cubic LiZrPtGa (space group F-43m), neutral gallium on the zirconium site, 32-atom cell; HSE06; calculated width of the largest electronic gap close to EF 0.892 eV; calculated HOMO-LUMO energy gap ΔEHL 0.000 eV
orthorhombic Co3Pt5 (space group Cmmm); OFR2; average DOS within approximately ±0.4 eV of the Fermi level 1.030 states/eV per atom; spin polarization around the Fermi energy -40.21 %; largest atomic spin magnetic moment 2.034 Bohr magnetons
tetragonal MnRh5Cu2 (space group I4/mmm); PBEsol; average DOS within approximately ±0.2 eV of the Fermi level 0.982 states/eV per atom; spin polarization around the Fermi energy 24.12 %; G_VRH 120.3 GPa; isotropic Young's modulus in the Voigt–Reuss–Hill (VRH) scheme 308.1 GPa; elastic tensor component C11 369.5 GPa; elastic tensor component C12 168.9 GPa
tetragonal NbMo2Pt (space group P4_2/mmc), neutral molybdenum on the platinum site, 32-atom cell; HSE06; average DOS within approximately ±0.4 eV of the Fermi level 0.802 states/eV per atom
tetragonal Ti2Pd3Ag (space group P4/mmm); PBEsol; elastic tensor component C33 214.7 GPa; elastic tensor component C44 74.67 GPa; polycrystalline Poisson's ratio ν (Hill average) 0.372; polycrystalline longitudinal elastic wave velocity vl 4.812 km/s; polycrystalline shear wave velocity 2.175 km/s; ΘD (elastic) 294.6 K
monoclinic Ga6PAs5 (space group C2); PBEsol; ΔEf -0.33 eV per atom
tetragonal titanium disulfide (space group P4_2/mnm); r2SCAN; average DOS within approximately ±0.4 eV of the Fermi level 0.158 states/eV per atom
h-tungsten trioxide (space group P6_3/mcm), substitutional chlorine impurity at the oxygen site (next to 1 W), 1 in 18; HSE06; calculated width of the largest electronic gap close to EF 2.053 eV; calculated HOMO-LUMO energy gap ΔEHL 0.000 eV; vs expt.: undoped WO3 (P21/c): band gap 2.6 eV
hexagonal ScAgGa (space group P-6m2); LDA; average DOS within approximately ±0.4 eV of the Fermi level 0.668 states/eV per atom
cubic Ir7Pt (space group Fm-3m), neutral missing iridium atom (next to 10 Ir and 2 Pt), 32-atom cell; r²SCAN+SOC; average DOS within approximately ±0.4 eV of the Fermi level 1.016 states/eV per atom
rhombohedral CaLa2ZrO6 (space group R-3), (11-20) facet, 6.0 Å film; HSE06; calculated energy band gap 4.55 eV
orthorhombic ZnGa2SnN4 (space group Pmm2), neutral nitrogen self-interstitial, 32-atom cell, from the pure elements; r²SCAN+rVV10 (remark: doubtful: it includes the strain energy of another functional's geometry); formation energy 3.54 eV